Simulation summary

Task: estimate the GGA-PBEsol result for CuInSn$_{6}$ (No. 148) (remark: without LO-TO splitting).
Answer: highest optical phonon frequency at Γ 188 1/cm

Q: What does PET-OMAD-S+D3(BJ) (machine-learned potential) give for In$_{4}$Sb$_{2}$Se$_{9}$ (No. 8) (remark: without LO-TO splitting)?
A: The highest optical phonon frequency at Γ is 214 1/cm.